Calculated properties

We ran r2SCAN on Sc2Ni4Ga3 [Cmce] and found that its net magnetization is 0.0 μB/atom.
We ran r2SCAN+DMFT at 600 K with a fixed double counting on Lu6Mn23 [Fm-3m] and found that its DMFT luminous transmittance of a 10 nm thick metallic film is 23 %, its PM-phase bandgap Eg in the DMFT calculation of optical spectra is 0.0 eV, its optical spectral weight ratio SW_DMFT/SW_band (0.5 eV cutoff) is 100 %, its optical absorption coefficient α at λ = 5000 nm (DMFT) is 24.0 per μm, its DMFT-calculated reflectivity R at λ = 5000 nm is 81 % and its flat-surface solar absorptivity calculated by DMFT is 36.9 %.
When neodymia [P-3m1] is calculated with derived from HSE06, and from the Bethe-Salpeter equation (on r2SCAN's bands, from G0W0's gap), with any spin-orbit correction, the lowest bright exciton energy (incl. any SOC shift) is 5.74 eV.
We ran r2SCAN on ordered Hf1.5Ti0.5N [C2/m] and found that its ΔHf is -1.3 eV per atom.
We ran a fit to the RPA's screening (on r2SCAN's bands) on ScGaO3 [P63cm] and found that its inverse screening length is 1.46 Å⁻¹.
We ran r2SCAN+rVV10 on the (011) surface of Ca3HgO4 [Pmmn] and found that its ionisation energy is 4.3 eV.
We ran r2SCAN on Sc3Hf4N8 [C2/m] and found that its average volume per atom is 12 A^3/atom.
We ran r2SCAN+rVV10 on a (1-21) slab of Na13Cd2 [P-1] and found that its vacuum work function is 2.9 eV.
When a (2-1-12) slab of SrSnTeO6 [P312] is calculated with r2SCAN, the surface formation energy is 1.1 J/m^2.
When Sr5Sn3 [P63/mcm] (wavelength: 633, thickness: 10) is calculated with r2SCAN, from the optical spectrum, the intraband plasma frequency is 1.02 eV.
We ran Meep, on r2SCAN+rVV10 on PtCdBi [F-43m] (gap: HSE06) and found that its mask's best-focus shift between two pitches is 12.5 nm and its dense L/S contrast of the mask is 92.9 %.
When Fe13Co3 [P4/mmm] is calculated with r2SCAN, the theoretical Eg is 0.0 eV.